DFT results

reaction ZrCpCl3* → ZrCl3* + (Cp)* on Al-terminated D023-ZrAl3(110) by harmonic transition-state theory on RPBE//rev-vdW-DF2 (remark: DFT didn't follow the whole path) -> log10 of the forward rate coefficient in s⁻¹ at 200 °C 1.5, log10 of the forward rate coefficient in s⁻¹ at 300 °C 3.7, log10 of the forward rate coefficient in s⁻¹ at 400 °C 5.2, log10 of the backward rate constant in site⁻¹ s⁻¹ at 300 °C and unit coverages 5.0, reactive sticking coefficient at 300 °C (log10) -14.0
monoclinic gallium sesquioxide, Na at the Ga position (Na(Ga)), octahedral Ga site, neutral charge state, defect concentration 1 × 10²⁰ cm⁻³ by HSE06 (partly with r2SCAN force constants) + T-matrix and Boltzmann transport (remark: the same calculation in r2SCAN missed its lab check; rough, as an atom is too loosely held to be harmonic) -> average rate of phonon scattering by defects at 1.5 THz 250 ns⁻¹, average rate of phonon scattering by defects at 2 THz 69 ns⁻¹, average rate of phonon scattering by defects at 3 THz 100 ns⁻¹, average rate of phonon scattering by defects at 4 THz 130 ns⁻¹, average rate of phonon scattering by defects at 6 THz 130 ns⁻¹
Nb2O5 with an amorphous structure, reaction Nb-O + HBr → Nb-Br + H-O of one molecule with one Nb-O bond, product of attack on a representative 1.91 Å Nb–O bond, attacked Nb initially coordinated by 5 O, leaving O by 2 Nb at 151° to that bond by r2SCAN+rVV10 (remark: a learned potential made the glass; other bonds change too; the molecule splits at another bond first; the attacked bond doesn't fully break) -> q_Bader(attacked Nb) 2.64 e, partial charge (Bader) on the leaving O -1.29 e, Bader charge on the Br atom of the molecule -0.39 e, AIM charge on the hydrogen atom being transferred 0.65 e
fifth transition state in the aqueous cleavage of the Zr-O bond of Zr(OH)3-OSi(OH)3 (a cluster model of a silicate of Zr) by H2O2 (keeping its O-O bond), 3 further explicit waters, etchant at 1 mol/L, a path on which the metal first binds the new group; at this point: Zr-O breaks by ωB97M-V/SMD//B3LYP-D4 -> WBI(Zr–O_leaving) 0.07, IAO atomic charge at the Zr centre 1.74 e, partial charge on the leaving oxygen from intrinsic atomic orbital analysis -0.90 e
amorphous In-Zn-O with In:Zn = 1:3, O atom (bonded to 1 In and 3 Zn; 3.21 Å from the defect) at interstitial H (charge -1; as a hydroxyl; nearest metals Zn at 2.3 Å, Zn at 2.5 Å, Zn at 2.7 Å, In at 2.7 Å and In at 2.7 Å) by LAK on r2SCAN geometries (remark: such values missed their lab check; a learned potential made the glass; it may ionize in a larger cell; metals trap two of the electrons, and in HSE06 such forms are almost never as stable as charge +1) -> nuclear quadrupole coupling constant C_Q of ¹⁷O -2.82 MHz
Ar at the bcc Mo Σ13 (510)[001] symmetric tilt boundary, 1 solute atom per 0.76 nm² by r²SCAN (remark: not checked against measurements) -> free surface segregation energy E_seg (bulk Mo substitutional reference, as-cleaved solute site, exothermic negative) -8.38 eV
Ru2Al3 [I4/mmm], La on Ru's site by r²SCAN (remark: not checked against measurements) -> solution energy of La relative to bulk La and bulk Ru 4.71 eV
gas-phase reaction Cr(CO)5(NCMe) → Cr(CO)5 + MeCN, NCMe: acetonitrile by a collision-limit estimate on r2SCAN-D4//PBE0-D3(BJ) (remark: not checked against measurements) -> log10 of the upper-bound first-order rate constant (s⁻¹) in the high-pressure limit at 200 °C 3.1, log10 of the upper-bound first-order rate constant (s⁻¹) in the high-pressure limit at 300 °C 5.7, log10 of the upper-bound first-order rate constant (s⁻¹) in the high-pressure limit at 400 °C 7.6
surface reaction Ru(chd)(CO)3* -> Ru(cyclo[CH2CHCHCHCHCH])(CO)3* + H* on the (10-15) surface of Ru precovered with 5.9 CO per nm², 1.69 nm² cell, chd: 1,3-cyclohexadiene by rev-vdW-DF2 (remark: this method missed its lab check on clean surfaces' barriers; an adsorbate's ring lies on the surface, and has nearly left its metal; an adsorbed state may be short-lived; the barrier may be far too high, as the path may not begin at the reactant's lowest pose) -> E_TS − E(separately adsorbed products) 2.53 eV
tungsten hemicarbide [P-31m], interstitial F (F(i)) diffusion, direction of highest diffusivity, in the (001) plane, exposed to F2 at 1 bar, treated as a dilute solid solution with no compound precipitation by r2SCAN + harmonic transition-state theory (remark: not checked against measurements; reaching this path from the most stable site may cost more) -> log10 permeability in atoms/(m·s) at 100 °C 0.9, log10 permeability in atoms/(m·s) at 400 °C 8.5, log10 permeability in atoms/(m·s) at 800 °C 12.1
amorphous Ga-Zn-O with Ga:Zn = 1:2, Zn atom (bonded to 4 O; 3.91 Å from the defect) at an O vacancy holding two H (charge +2; as one H on metal and a hydroxyl; the missing O was bonded to 1 Ga and 3 Zn; nearest metals Zn at 1.7 Å, Zn at 2.0 Å, Zn at 2.9 Å, Ga at 3.0 Å and Zn at 3.1 Å) by r²SCAN (remark: not checked against measurements; a learned potential made the glass; includes a lasting rearrangement of the glass; without the cell's charged background, about 0.2 eV higher per unit of positive charge; with the core hole its sign may differ) -> Zn 1s BE shift (initial state only) vs. mean Zn BE of the defect-free film -0.41 eV, change in the atom's initial-state Zn 1s binding energy on introducing the defect 0.02 eV
free-standing single layer of 1T-SnS2 with one adsorbed copper atom by r2SCAN+rVV10 (remark: at one charge the adatom has sunk in, nearly as a split interstitial; such values missed their lab check) -> transition level ε(+/2+) measured from the VBM -0.77 eV, transition level ε(+/2+) measured down from the CBM 2.73 eV, defect level ε(+2/+1) with respect to the vacuum level -7.89 eV
amorphous In-Ga-O with In:Ga = 1:1, O atom (of those within 4 Å) whose 1s level changes most at an O vacancy (charge +2) by LAK ΔSCF on r2SCAN geometries (remark: not checked against measurements; a learned potential made the glass; without the cell's charged background, about 0.2 eV higher per unit of positive charge; some sites aren't minima in HSE06; some sites include a lasting rearrangement of the glass) -> O 1s core-level binding energy shift relative to the O average in the defect-free film, averaged over the 9 sites bonded to 3 In and 1 Ga 0.40 eV, O 1s core-level shift (CLS) averaged over the 3 sites with 4 In as bonded neighbours and referenced to the mean O binding energy in the defect-free film 0.18 eV, O 1s core-level binding energy shift relative to the O average in the defect-free film, averaged over the 9 sites bonded to 1 In and 2 Ga 0.33 eV
diamond-cubic Ge [Fd-3m], Cd on Ge's site, at the measured lattice, charge 0, spin 1, about C3v symmetry, nucleus: Ge with 4 Ge at 2.44 to 2.46 Å, 2.44 Å from the atom with the most spin, mean of 6 alike by DD-PBE0 on HSE06 geometries (remark: probably depends on the cell's size; sensitive to the k-mesh; the isotropic part lacks core polarization) -> a_iso(⁷³Ge) -0.10 MHz, uniaxial part (A∥ − A_iso)/2 of the Ge-73 hyperfine tensor -0.83 MHz
RhSi [Pnma], Sn migration by the vacancy mechanism, on Si's site, paired with a vacancy of Si, axes b < a < c by optB86b-vdW on r2SCAN geometries (remark: not checked against measurements) -> binding energy of the solute–vacancy pair (positive values mean binding) 0.30 eV
4H-carborundum, Al at the C position (Al(C)), C(k) site, total magnetization 2 μ_B (q = +3) and 1 μ_B (q = +2) by r²SCAN (remark: the spin is unsure; the same atoms are lower as another defect; such values missed their lab check) -> emission bandwidth at 0 K for electron capture by a center of charge +3 0.38 eV
cubic yttrium sesquioxide, Ge at the Y position complexed with N at the O position (Ge(Y)–N(O)), C1 geometry, q = +3 by HSE06 at r2SCAN's lattice -> nitrogen–oxygen bond distance in the defect center 1.347 Å
a-SiO2 with 4.1 OH/nm², reaction O-H* + O-ZnCl* → (O)2Zn* + HCl (later ligand exchange; following O-H* + ZnCl2 → O-ZnCl* + HCl; the grafted Zn is bonded to one O and one OH of the surface), in-plane supercell area 1.45 nm² by r2SCAN+rVV10 (remark: not checked against measurements; one patch of a glass that a learned potential made) -> reaction energy to separated products at the most favourable site found 1.84 eV
bilayer of GaSe-type In2SSe (S-In-In-Se from the bottom) in AbbA CbbC stacking, registry given bottom first, anions in caps by LDA (remark: not checked against measurements) -> vacuum-aligned VBM (upper-side vacuum) -5.797 eV, conduction band edge E_c relative to the vacuum level on the upper side -4.652 eV
Hf0.75Zr0.25O2 in the tetragonal P42/nmc structure with Y replacing 12.5% of the cations, charge-balanced by vacancies on 3.12% of the O sites, stress-free, Hf21Zr7Y4O62 SQS supercell, one configuration by PBEsol (remark: not checked against measurements) -> tr(ε_∞)/3 5.14
cubic diindium trioxide, Mg at the In position complexed with Mg at the In position (Mg(In)–Mg(In)), charge 0, on the In site with 6 O at 2.13 to 2.23 Å, atom: Mg with 6 O at 2.04 to 2.12 Å, part of the defect by HSE06 ΔSCF on r2SCAN geometries (remark: such values missed their lab check, which had only other elements; the frozen core may make Mg's shifts 10 to 20% too large) -> Mg 2p XPS chemical shift vs. Mg on the In site (q = -1) 0.40 eV
an O vacancy with added 2 H near the interface of amorphous HfO2 on monolayer WS2, 1.1 Å into the amorphous HfO2 from interface 1 by HSE06+D3(BJ) (remark: one site in one model; the passivant doesn't stay bonded at the defect; this method missed its lab check) -> a_iso (177Hf, atom with the most spin, q = +3) 291.0 MHz
antiferrodistortive strontium titanium trioxide, Os at the Ti position (Os(Ti)), charge +1, spin 3/2, about C1 symmetry, nucleus: O with 2 Ti at 1.88 to 2.03 Å and 2 Sr at 2.68 to 2.70 Å, 4.27 Å from the atom with the most spin, mean of 2 alike by HSE06 (remark: some of the distortion may be the host's own) -> ¹⁷O principal hyperfine coupling constant (smallest in magnitude) 0.07 MHz, oxygen-17 hyperfine interaction tensor eigenvalue with the middle absolute value 0.08 MHz, oxygen-17 hyperfine interaction tensor eigenvalue farthest from zero -1.11 MHz, core spin-polarisation contribution to A_iso(¹⁷O) 0.22 MHz
short-circuited metal-ferroelectric-metal capacitor with (001)-oriented Pca21 Hf0.5Zr0.5O2 and RuAl(110) electrodes, single-domain ordered-alloy film of 8 cation layers, abrupt interfaces, CsCl-type RuAl coherently strained to the film, cubic fluorite as the polarization reference by r2SCAN+rVV10 (remark: this method missed its lab check; includes any change in the interface's bonding) -> ferroelectric modulation of the electron barrier height (polarisation away from minus towards the electrode) -0.04 eV, effective interfacial screening length -0.003 Å